Calculated properties

DD-RSH-CAM with spin-orbit coupling run on CdSiN2 (space group I-42d) finished: theoretical band gap = 3.47 eV
r²SCAN run on Li5BaHg2 (space group R-3m) finished: energy of formation = -0.25 eV/atom
r²SCAN run on TlSeH (space group P21/m) finished: energy of formation = -0.25 eV/atom
a learned potential, quasi-harmonic to first order, on a structure that the potential relaxed and DFT didn't run on Mo2P3 (space group P63/mmc) finished: mean linear thermal expansion at 300 K by a learned potential = 4.9 10⁻⁶/K, mean linear thermal expansion from 300 to 1000 K by a learned potential = 5.6 10⁻⁶/K, mean Grüneisen parameter at 300 K by a learned potential = 1.12, thermal pressure coefficient at 300 K by a learned potential = 2.48 MPa/K, thermal expansion along a at 300 K by a learned potential = 5.6 10⁻⁶/K, thermal expansion along b at 300 K by a learned potential = 5.6 10⁻⁶/K
r²SCAN run on CuBC4N4 (space group P-43m) finished: electronic permittivity by r2SCAN = 3.12
r²SCAN run on TiSn (space group P63/mmc), no spin finished: energy of formation = -0.15 eV/atom
HSE06 run on CuScTe2 (space group P21/m) finished: theoretical band gap = 0.71 eV
r²SCAN run on KLi2SbS4 (space group I-42m) finished: density-of-states mass of the electrons = 0.75 mₑ, electron mass in the lightest direction = 0.70 mₑ, electron mass in the heaviest direction = 0.86 mₑ, electrons' distance to the next band at their edge = 1.74 eV, density-of-states mass of the holes = 3.74 mₑ, hole mass in the lightest direction = 2.39 mₑ